At the DD-r2SCANH level, C<sub>10</sub>H<sub>18</sub>Br<sub>2</sub>N<sub>4</sub>Te<sub>2</sub>Sn in P-1, #2 shows a calculated smallest direct gap of 4.617 eV.

According to r2SCAN+D3(BJ)-ATM, K<sub>2</sub>In<sub>3</sub> in I4/mmm, #139 has a calculated smallest direct gap of 0.580 eV.

According to DFT-LDA, Cs<sub>2</sub>CaCd<sub>2</sub>Te<sub>4</sub> in C2/m, #12 has a calculated smallest direct gap of 1.338 eV.

At the M06-HF level, AgCuIn2Te4 in I-42m shows a calculated smallest direct gap of 5.563 eV and a median energy of the optical transitions of 9.608 eV.

According to DD-RSH-CAM, C<sub>8</sub>H<sub>18</sub>As<sub>2</sub>O<sub>4</sub> in C2/m, #12 (under 4 GPa) has a calculated smallest direct gap of 7.240 eV.

According to GGA-PBEsol, Sr<sub>2</sub>Bi<sub>2</sub>O<sub>2</sub>Se<sub>3</sub> in C2/m, #12 has a calculated smallest direct gap of 1.155 eV.

According to r2SCAN0, CaWS<sub>4</sub> in P2/c, #13 has a calculated smallest direct gap of 2.264 eV.

According to WC, KNaBeGeCl<sub>6</sub> in R3, #146 ((0001)-plane biaxial strain: +2%) has a calculated smallest direct gap of 4.273 eV.